r2SCAN predicts that Zr$_{3}$Pd$_{2}$Zn in P4mm has an interband ε$_{2}$ at 3 eV of 13 and an interband ε$_{2}$ at 5 eV of 11.
HSE06 gives KLiBaF$_{4}$ in Cmcm a calculated min. direct gap of 8.87 eV and a calculated band gap with SOC of 8.87 eV.
r²SCAN+rVV10 gives C$_{7}$H$_{3}$F$_{3}$O$_{2}$ in P2$_{1}$/c a per-atom electron population of the occupied F(2p) states of 5.3 and a DOS-weighted average of E − E$_{VBM}$ over occupied F 2p states of -5.63 eV.
r2SCAN gives SrHfS$_{3}$ in C2/m an average Bader volume of Sr of 18.4 Å^3, an average Bader volume of Hf of 12.5 Å^3 and an average Bader volume of S of 30.1 Å^3.
HSE06 predicts that Na$_{2}$Rh$_{2}$GeO$_{6}$ in C2/m has a calculated band-gap energy of 3.78 eV.
r2SCAN predicts that CaAgAs in P6$_{3}$mc has a shortest Ag–As distance of 2.60 Å and a shortest Ca–As distance of 3.08 Å.
r2SCAN gives La$_{4}$CS$_{3}$ in P2/c an average Bader volume of La of 22.3 Å^3, an average Bader volume of C of 22.2 Å^3 and an average Bader volume of S of 28.6 Å^3.
r²SCAN+rVV10 predicts that Cs3SmP2S8 in P2_1/c has a modulus of rigidity of 11.0 GPa, an elastic modulus (E) of 28.1 GPa, a Poisson's ratio of 0.28, a calculated density of 3.63 g/cm3, a bulk modulus (K) of 21.5 GPa and a universal anisotropy index A^U of 0.89.